First-principles data

Task: estimate the r2SCAN+SOC result for Si substituting for Al in Hf4AlGe7 (space group C2) (1 in 4) (remark: doubtful: it includes the strain energy of another functional's geometry).
Answer: substitution energy E_sub 0.23 eV

Task: estimate the HSEsol result for the (001) surface of SrPO3F (space group P21/c) (3.4 Å film).
Answer: computed direct band gap 6.351 eV

Q: What does GGA-PBEsol give for the (100) surface of RuIr2Co (space group I4/mmm) (7.5 Å film) (remark: doubtful)?
A: The mean nearest-neighbour (NN) spacing is 2.538 Å, the film thickness measured between the outermost atomic centers is 5.484 Å and the smallest interatomic separation is 2.503 Å.

Q: What does LDA give for the (11-20) face of SrAuAg (space group P-6m2) (7.1 Å thick)?
A: The surface energy per unit area is 1.15 J/m2.